amorphous SiO₂ with 4.1 OH/nm², band of the rock of CH3 bonded to N (mixed with the rock of CH3 bonded to C; the higher in wavenumber of 2 such; 2 modes per cell) at the reacting site after the step O-H* + O-Hf(NEtMe)3* → (O)2Hf(NEtMe)2* + HNEtMe (earlier: Hf(NEtMe)4 binds at O-H and loses NEtMe as HNEtMe), 1.5 nm² supercell by DFT (PBEsol) (remark: not checked against measurements; one small patch, and a learned potential made the glass; the product may have lower forms; rough, from few k-points) => infrared intensity (per cell, summed over both in-plane directions) 39 km/mol
Si(100)-(2×1), with one H on each dimer atom, band of the C-H stretch of CH2 bonded to C and N (the lower in wavenumber of 2 such; one mode per cell) at the reacting site after the step Si-H* + Hf(NEtMe)4 → Si-NEtMe* + HfH(NEtMe)3, 1.2 nm² cell by DFT (PBEsol) (remark: not checked against measurements; the product may have lower forms; rough, from few k-points) => infrared intensity (per cell, summed over both in-plane directions) 160 km/mol